Experimentally, CdCl2 (phase not stated) has a band gap of 6.7 eV (35 K, approximate, onset of interband transition above exciton peak, reflectance). PBE0@PBE gives trigonal CdCl₂ in P-3m1 a theoretical Eg of 5.56 eV.